Calculated properties

- Co4Pd3 (P3m1), Cd substituting for Pd (site 1 of 6), 16.7% Cd: hybrid DFT (HSE06) DOS near EF (about ±0.4 eV) 0.408 states/eV per atom, spin polarization near the Fermi level -41.21 %, total spin moment ms of the cell 17.92 Bohr magnetons, maximum local spin moment 2.349 Bohr magnetons
- CrGaInO6Sc (#146): WC maximum local spin moment 2.575 Bohr magnetons
- intermetallic Ta3Al2 (#127), (100) facet, film 17.3 angstroms in thickness: hybrid DFT (HSE06) calculated band-gap energy 0.00 eV
- α-cobalt (#194): PBEsol+DMFT maximum long-time d-shell magnetic moment in the paramagnetic phase 0.640 Bohr magnetons, max. instantaneous d moment 1.583 Bohr magnetons